* adsorbate-free (100) surface of Si0.5Ge0.5 with p(2×2)-ordered tilted dimers, C atom (in CO; bonded to O, and to Si of the surface) of reacted Mo(CO)6 (split into C5MoO5 (on Ge and Si) and CO (on Si)), adsorption density 0.82 nm⁻²: PBEsol ΔSCF on r²SCAN+rVV10 geometries (remark: not checked against measurements; one random arrangement of the alloy; other products may be lower; less sure, as electrons probably drifted into a level that the hole pulls down) C 1s XPS chemical shift vs. C bonded to O and Mo in gaseous molybdenum hexacarbonyl -1.99 eV
* SiO2/4H-SiC structure (polar faces) after nitridation, Si atom (bonded to 3 O at 1.61 to 1.63 Å and 1 Si at 2.46 Å; 1.5 Å from the defect's centre; 3.6 Å into the amorphous SiO2 from the interface at the C face (000-1) of 4H-SiC) at an O vacancy (charge 0; 2.3 Å into the amorphous SiO2 from the interface at the C face (000-1) of 4H-SiC) in a stack: HSE06 ΔSCF (remark: atoms' shifts narrowly missed their lab check; one small model of the interface; the frozen core made Si's shifts 12% too large in test molecules) Si 2p core-level shift relative to the same atom in the defect-free structure -0.86 eV
* rutile SnO2 [P42/mnm], Sr on Sn's site: DFT-HSE06 off-center displacement of Sr (charge state +1) 0.60 Å, shortest Sr–O bond length, q = 0 2.29 Å, off-center displacement of Sr (charge state 0) 0.44 Å
* monoclinic As2Se3 [C2/m], As-site Pb, 4i site, CN = 3 (Se), mean d = 2.47 Å: r²SCAN+rVV10 with HSE06 band edges + a hydrogenic model with r²SCAN's band mass (remark: spin-orbit coupling matters here, and is left out; this method missed its lab check) (0/−1) thermodynamic transition level above the valence band edge 0.00 eV, (0/−1) thermodynamic transition level below the conduction band edge 1.06 eV
* the gas-phase protolysis Ti(N(CH3)2)2Cl2 + HCl → Ti(N(CH3)2)Cl3 + HN(CH3)2: ωB97X-D3(BJ) change in entropy from reactants to products at 298 K and 1 bar 21.3 J/(mol K), zero-point vibrational energy contribution to the heat of reaction 13.4 kJ mol⁻¹
* a shorted capacitor of tetragonal (P4mm) PbTiO3 (001) between Cr(001) electrodes, 16 cation planes thick, ending in TiO2 below and PbO above, bcc Cr strained to fit the film, abrupt single-domain model, polarized toward the top interface: LDA on r²SCAN+rVV10 geometries (remark: not checked against measurements; carriers spilled into the film in r2SCAN+rVV10, so barriers and fields reflect a pinned band edge, not the interface) normal component of the electric field within the film (negative if directed against the polarisation) -1.1 MV/cm
* the aqueous cleavage of the Ge-H bond of GeH2(GeH3)-H (a cluster model of germanium) by NH2O⁻, 3 further explicit waters, etchant at 1 mol/L, an alternative to the lowest path found, associative path: ωB97M-V/C-PCM//B3LYP-D4 (remark: this method missed its lab check; ωB97M-V's barriers for Ge and SiGe are far above those from measured etch rates) ΔG‡(25 °C, largest rise from reactants or any earlier minimum) 118.7 kJ mol⁻¹
* 2H-MoS2 [P63/mmc], F on S's site next to Ta on Mo's site, 2H polytype, at the measured lattice, charge 0, atom: S with 2 Mo at 2.41 to 2.42 Å and 1 Ta at 2.43 Å, 2.4 Å from the defect: r²SCAN ΔSCF (remark: such values missed their lab check, which had only other elements) change in sulfur 2p binding energy from its perfect-crystal value -0.19 eV, initial-state term of ΔE_B(S 2p) (defective minus perfect crystal) -0.28 eV, core-hole screening component of the sulfur 2p XPS chemical shift vs. the defect-free crystal 0.09 eV